r²SCAN+rVV10 predicts that a Cl atom (bonded to Si, and to Ru of the surface; Cl-Si 2.20 Å, Cl-surface Ru 2.56 Å) of intact adsorbed Si2Cl6 on O-precovered Ru(0001) (0.25 ML, hcp sites, 2×2) (areal coverage of 0.99 per square nanometer) (remark: at best metastable, as a reacted form is lower) has a vertical offset Δz from the highest non-H atom of the pre-adsorption surface of 1.3 Å. r²SCAN+rVV10 gives the reaction aniline → NHPh* + H* (by N-H scission, opening one of the surface's Si-Si bonds) on Si(100)-(2×1) surface with one NH2 and one H per dimer and all NH2 groups aligned on one side of the row (1.18 nm² supercell) (remark: not checked against measurements) a reaction energy to the adsorbed products, relative to the separated reactants of -0.68 eV.